Compound	Space group	System	Method	Remark	Result	measured
alpha-Bi2O3	-	-	rSCAN	-	calculated E_g 2.51 eV	band gap = 2.8 eV (α, monoclinic)
ZnSiPAs	R3m, no. 160	neutral antisite As on the Zn sublattice (As(Zn)), 28-atom cell	revPBE+D3(BJ)	-	average DOS within approximately ±0.4 eV of the Fermi level 0.168 states/eV per atom	-
ordered HgSe0.5Te0.5(110) slab	Pmc21, no. 26	7.8 Å film	DFT (LDA)	-	calculated E_g 0.55 eV	-
ordered ZnS0.5Se0.25Te0.25(010) slab	Cm, no. 8	8.1 Å film	DFT (PBE)	-	valence band maximum below the vacuum level 5.72 eV	-
molybdenum gallium arsenide MoGaAs	I4mm, no. 107	substitutional Pb on the Mo site (Pb(Mo)), 20% Pb	DFT (PBEsol)	-	a-axis lattice constant 3.408 Å; cell parameter along the c axis 8.493 Å; mean dopant-site bond length (CN = 14) 3.097 Å; change in average atomic volume 9.799 %	-
ordered Hf0.5Zr0.5O2(100) slab	Pmmn, no. 59	8.9 Å film	r2SCAN+D3(BJ)	-	E_vac − E_CBM 1.77 eV	-
ordered In0.5Al0.5As0.5Sb0.5	Pmm2, no. 25	substitutional Si on the Al site (Si(Al)), 1 in 8	DFT (PBEsol)	-	a-axis lattice constant 4.341 Å; lattice parameter b 4.320 Å; cell parameter along the c axis 6.091 Å; mean dopant-site bond length (CN = 4) 2.550 Å; change in average atomic volume 0.179 %	-
potassium aluminum fluoride KAlF4	-	slab cut parallel to the (100) plane, about 7 Å thick (on the ordered crystal's own axes), with H for the outermost F	PBE+D4	-	calculated direct gap E_g,dir 5.909 eV	-
ordered Hf0.5Ti0.5NCl	P21/m, no. 11	-	PBE+D3(BJ)	-	V/N 17.9 Å³/atom	-
Bi3SbSe3Te3	Cm, no. 8	-	PBE+D3(BJ)	-	formation energy -0.28 eV/atom	-
intermetallic Na2AgSn	P63/mmc, no. 194	-	DFT (PBE)	-	V/N 26.7 Å³/atom	-
PbFI	-	substitutional Bi on the Pb site (Bi(Pb)) in a sheet, under +1.5% of biaxial strain in its plane, 1 in 8	PW91	doubtful: it includes the strain energy of another functional's geometry	substitution energy 1.69 eV	-
sodium platinum hydride Na2PtH4	I4/mmm, no. 139	-	DFT (r2SCAN)	-	average electron effective mass 0.56 m0	-
osmium cadmium silicide Os4Cd3Si3	C2/m, no. 12	neutral Cd vacancy defect (Vac(Cd)) (next to 4 Cd and 8 Os), 30-atom cell, from the pure elements	PET-MAD-S 1.6 (machine-learned potential)	-	formation enthalpy 0.56 eV	-
ordered In0.5Ga0.5Se	P3m1, no. 156	-	rev-vdW-DF2	-	V/N 27.3 Å³/atom	-
lithium copper sulfide Li2CuS2	P-4m2, no. 115	neutral S vacancy defect (Vac(S)), under -1.5% of biaxial strain in the (001) plane (on the ordered crystal's own axes), 30-atom cell, from the pure elements	SevenNet-l3i5 (machine-learned potential)	-	formation enthalpy 0.32 eV	-
ordered AlP0.75As0.25	P-4m2, no. 115	neutral As vacancy defect (Vac(As)), under +1.5% of biaxial strain in the (001) plane, 32-atom cell	DFT (PBE)	doubtful	net magnetic moment of the simulation cell (spin only) 0.998 Bohr magnetons	-
ordered Si0.5Ge0.5	P3m1, no. 156	substitutional Sb on the Si site (Sb(Si)) (site 2 of 6), 1 in 18	DFT (PBEsol)	doubtful	net magnetic moment of the simulation cell (spin only) 0.222 Bohr magnetons; largest on-site spin moment 0.003 Bohr magnetons	-
Mg17La2	P63/mmc	neutral Mg-on-La antisite (18-fold site), 38-atom cell, La-rich	DFT (PBE)	-	formation enthalpy 1.69 eV	-
ordered ScTa0.5Nb0.5O4	P2, no. 3	-	DFT (PBE)	-	average distance from Ta to its 6 nearest neighbors 2.019 Å; average distance from Nb to its 6 nearest neighbors 2.021 Å	-
HgZnTe2	R3m	Au substituting for Zn, 1 in 7	r2SCAN+D4	-	substitution energy 1.43 eV	-
Cu3Au-type Ni3Mn	-	-	DFT (LDA)	-	total magnetic moment per atom 1.04 Bohr magnetons per atom	saturation moment per atom = 1.1 μB (Cu3Au(L1_2) type, ordered, extrapolated to 0 K, highest reported value)
brookite (TiO2)	-	(010) slab, 9.3 Å film	DFT (PBE)	-	valence band maximum below the vacuum level 7.90 eV	TiO2 (phase not stated): ionisation energy = 7.3 eV
fluorite-type Al2Cu	Fm-3m	neutral Al-on-Cu antisite, 24-atom cell	PBEsol+D3(BJ)	-	average DOS within approximately ±0.4 eV of the Fermi level 0.280 states/eV per atom	-